Simulation summary

amorphous oxide of In and Ga in the atomic ratio 3:1, O atom (bonded to 3 In; 3.67 Å from the defect) at an O vacancy holding one H (charge -1; as H on metal; the missing O was bonded to 3 In and 1 Ga; nearest metals Ga at 1.7 Å, In at 1.9 Å, In at 2.4 Å, In at 2.5 Å and In at 3.6 Å) by LAK on r2SCAN geometries (remark: such values missed their lab check; a learned potential made the glass; it may ionize in a larger cell; metals trap two of the electrons, and in HSE06 such forms are almost never as stable as charge +1) → ¹⁷O NMR quadrupolar coupling parameter C_Q 3.92 MHz
Si-C bond oxidation in Si(OSiH$_3$)(OH)$_2$-CH$_3$ (cluster model of a low-k organosilicate) by peracetic acid, aqueous phase, 3 further explicit waters, etchant at 1 mol/L, multistep oxidation by ωB97M-V/SMD//B3LYP-D4 (remark: this method missed its lab check; B3LYP-D4 and ωB97M-V disagree, so the saddle may be misplaced; probably too high, as this functional overestimates saddles with a long O-O bond) → Gibbs energy of activation at 25 °C taken as the largest increase from the reactants or any preceding minimum 161.4 kJ mol⁻¹, lg(k/s⁻¹) per bond from Eyring theory at 25 °C and c(etchant) = 1 mol/L -15.5, log_10 of the per-bond second-order Eyring rate constant (M⁻¹ s⁻¹) at 25 °C in the dilute limit -15.5
gaseous YH, name: yttrium monohydride by binary-encounter-Bethe (BEB) theory on G0W0 levels//ωB97X-D3(BJ) (remark: not checked against measurements) → total electron-impact ionization cross section at 8 eV 1.35 Å², total electron-impact ionization cross section at 10 eV 2.62 Å², total electron-impact ionization cross section at 12 eV 3.93 Å², total electron-impact ionization cross section at 15 eV 5.37 Å², total electron-impact ionization cross section at 20 eV 6.75 Å², total electron-impact ionization cross section at 30 eV 7.68 Å²
reaction SiH3CH3* → CH3* + SiH3* on Si-terminated NiSi2(111) precovered with 5.2 CH3 per nm², 1.15 nm² cell by RPBE//rev-vdW-DF2 (remark: not checked against measurements) → ΔE$_{rxn}$ (species adsorbed separately) 0.15 eV
rhombohedral bismuth selenide, palladium at an interstitial site by HSE (remark: a lower state may be missing; this method missed its lab check on levels) → zero-phonon line for hole capture in charge state 0 0.49 eV, lattice relaxation energy for hole capture by the 0 charge state 0.61 eV
bare Pt(111), ordered monolayer of the carboxylic acid C13H23F3O2 (R-COOH → RCOO* + ½ H2, R = 12,12,12-trifluorododecyl), 3.75 molecules per nm², 1 per cell by rev-vdW-DF2 → count of tail torsion angles in the gauche state 0 per cell, average number of bonds to the surface 2 per molecule, bond length ⟨r(O_mol–Pt_surf)⟩ 2.12 Å
Si$_{22}$C$_{22}$O$_{33}$H$_{66}$ model of organosilicate glass (SiCOH) with a methyl-to-silicon ratio of 1, reaction Si-CH3 + HBr → Si-Br + CH4 of one molecule with one Si-CH3 bond, mean over 3 typical bonds by rev-vdW-DF2 on r2SCAN+rVV10 geometries (remark: the same calculation in r2SCAN+rVV10 missed its lab check on reaction energies; the glass is a bond-switching model) → reaction energy (relative to the gas-phase molecule and pristine glass, by-product in the gas phase, negative if exothermic) -0.96 eV
bare NiSi(010), in the setting Pnma, whose b is the shortest axis, surface Si atom (bonded to 4 Ni and Si, and to C and B of the adsorbate; level with the adsorbate-free surface's top heavy atom) beside intact adsorbed BMe3, coverage 0.89 per nm² by PBEsol ΔSCF on r2SCAN+rVV10 geometries (remark: its lab check passed, but had no case like this; the thin slab distorts; the surface is metastable, as it has a lower form) → Si 2p3/2 core-level binding energy relative to E$_F$ (calibrated against one experimental peak) 100.21 eV, XPS chemical shift of Si 2p3/2 from the substrate component 0.44 eV
V_O with added Cl near the a-Al$_2$O$_3$/a-SiO$_2$ interface, 1.2 Å into the amorphous Al2O3 from interface 1 by HSE (remark: one site in one model; shallow levels aren't counted; includes a wider rearrangement of the stack) → stable charge state at the a-Al$_2$O$_3$ VBM 1 e, q at E$_F$ = E$_{CBM}$ of amorphous Al$_2$O$_3$ -1 e
amorphous oxide of In and Ga in the atomic ratio 1:5, O atom (bonded to 3 Ga at 1.88 to 2.01 Å), defect-free, quenched sample 3 by LAK on r2SCAN geometries (remark: such values missed their lab check; a learned potential made the glass) → ¹⁷O NMR quadrupolar coupling parameter C_Q 3.69 MHz
reaction Si3H8* → SiH3SiH2* + SiH3* on Si-terminated PtSi(011) (axes b < a < c) precovered with 4.4 PF3 per nm², 1.58 nm² cell by harmonic transition-state theory on RPBE//rev-vdW-DF2 (remark: the surface itself rearranges; the layer rearranges into a higher form than its reference, and a lower one may exist; an adsorbed state may be short-lived; the layer rearranges into a lower form than its reference; the layer has a lower arrangement that the search missed; the search may have missed a lower arrangement of the layer; only an estimate, as no saddle converged; may be too fast, as any rise to the separated fragments isn't counted) → log₁₀(k_−1/s⁻¹), reverse step, per site with θ = 1 for each reacting adsorbate, T = 300 °C 7.8
RhAl (CsCl prototype), Σ5 (310)[001] symmetric tilt GB, Co on Al site, most stable site, one solute atom per 0.84 nm² by r²SCAN → distance between the cobalt solute and its closest aluminum neighbor 2.37 Å, distance between the cobalt solute and its closest rhodium neighbor 2.56 Å, Hirshfeld spin moment of the Co solute 1.94 μB, atomic volume of the Co solute (Voronoi) 14.4 Å^3
V_O + NH complex near the a-SiO$_2$/a-InGaZnO$_4$ interface, 0.3 Å into the amorphous SiO2 from interface 1 by TASK (remark: one site in one model; shallow levels aren't counted; the passivant doesn't stay bonded at the defect; includes a wider rearrangement of the stack; a more oxidized form may be more stable) → stable charge state at the a-InGaZnO$_4$ VBM 6 e, q at E$_F$ = E$_{CBM}$ of amorphous InGaZnO$_4$ 0.00 e
cubic Y2O3 [Ia-3], Bi on Y's site, on the Y site with 6 O neighbours at a mean 2.28 Å, net spin 1 μB at charge -1 and 0 μB at charge -2, in a metastable form at charge -2 by HSE (remark: one charge is never the lowest (negative U); the host also self-traps holes; such barriers missed their lab check, and real ones can be far lower) → non-radiative hole-capture barrier by Marcus theory, starting from charge state -2 2.16 eV
saddle point for the gas-phase MoI$_4$ + SiH$_2$Cl$_2$ → Mo(SiHCl$_2$)I$_3$ + HI silylation reaction, triplet path by ωB97X-V → r(Mo–I) for the bond being broken 2.90 Å, MBO of the breaking Mo–I bond 0.70, r(H–Si) for the bond being broken 2.01 Å, MBO of the breaking H–Si bond 0.14, Mo-Si distance (forming bond) 2.63 Å, Mayer's bond order for the nascent molybdenum-silicon bond 0.76
amorphous phase of In-Ga-Zn-O with 2:1:3 cation stoichiometry, O atom (bonded to 2 In and 1 Zn at 1.92 to 2.11 Å), defect-free, quenched sample 3 by r2SCAN with semicore states (remark: such values missed their lab check; a learned potential made the glass) → ¹⁷O NMR quadrupolar coupling parameter C_Q 5.59 MHz
α-cristobalite SiO2(101) with 4.9 single silanols per nm², reaction O-SbCl2* + H → O-SbCl* + HCl (ligand's removal by a hydrogen atom; following O-H* + SbCl3 → O-SbCl2* + HCl; the grafted Sb is bonded to one O of the surface), 1.63 nm² cell by transition-state theory on r2SCAN+rVV10 (remark: not checked against measurements) → base-10 logarithm of the per-site rate (s⁻¹, per free site) of barrier crossing from the gas at 1 Torr and 100 °C 5.4, base-10 logarithm of the per-site rate (s⁻¹, per free site) of barrier crossing from the gas at 1 Torr and 200 °C 5.4, base-10 logarithm of the per-site rate (s⁻¹, per free site) of barrier crossing from the gas at 1 Torr and 300 °C 5.4, base-10 logarithm of the per-site rate (s⁻¹, per free site) of barrier crossing from the gas at 1 Torr and 400 °C 5.4
h-BN [P63/mmc], O on N's site next to a vacancy of B, at the measured lattice, charge -1, spin 1/2, about C2v symmetry, nucleus: B with 3 N at 1.43 to 1.45 Å, 3.77 Å from the atom with the most spin, mean of 2 alike by r2SCAN on HSE06 geometries → e²qQ/h for ¹¹B 3.73 MHz, Voronoi atomic spin population ρ 0.002 electrons
2H-MoS2 [P63/mmc], Cl on S's site next to interstitial H, 2H polytype, at the measured lattice, charge -1, Cs symmetry, local vibrational mode: the 2nd highest of 4 by HSE → harmonic mode frequency ω (72-site supercell, Brillouin zone sampled at one point) 1235 1/cm
CH$_2$CCHCC adspecies on the Al termination of NiAl(100) by rev-vdW-DF2 → total net Bader charge summed over the adsorbate atoms -3.57 e, work function change upon adsorption at one adsorbate per 1.0 nm² -0.08 eV, highest-frequency harmonic mode of the adsorbate 3054 1/cm
a-InGaZnO$_4$ cooled at a rate of 270 × 10¹² K/s, Zn atom (bonded to 4 O; to 3 O without the defect; 3.43 Å from the defect) at an O vacancy with one H 4.0 Å away (charge -1; as H on metal; the missing O was bonded to 2 In and 1 Ga; the metals nearest to the vacant site are Zn at 1.7 Å, In at 2.0 Å, In at 2.5 Å, Zn at 3.0 Å and Ga at 3.5 Å) by HSE06 on r2SCAN geometries (remark: such values missed their lab check; a learned potential made the glass; it may ionize in a larger cell; metals trap two of the electrons, and in HSE06 such forms are almost never as stable as charge +1) → C_Q(⁶⁷Zn) -25.5 MHz
gas-phase reaction CH2CCHCHCHCCH → CHCCHCCHCCH + H2 by ωB97M(2)//PBE0-D3(BJ) (remark: the same calculation in ωB97M-V missed its lab check on main-group barriers) → activation enthalpy at 298 K (one step) 365.8 kJ mol⁻¹
monoclinic zirconia [P2$_1$/c], substitutional titanium on the zirconium site, net spin 2 μB at charge +2 and 1 μB at charge +1 by HISS (remark: the same atoms are lower as another defect; the host also self-traps holes; such values missed their lab check) → vertical photoionisation energy for hole release from charge state +2 2.22 eV
wurtzite zinc oxide [P6$_3$mc], substitutional potassium on the zinc site, charge 0, spin 1/2, about Cs symmetry, nucleus: Zn with 4 O at 1.95 to 1.98 Å, 4.67 Å from the atom with the most spin, mean of 2 alike by HSE (remark: the sign means little, as η is near 1) → ⁶⁷Zn quadrupolar coupling constant C$_Q$ -5.27 MHz, electric field gradient asymmetry parameter 0.98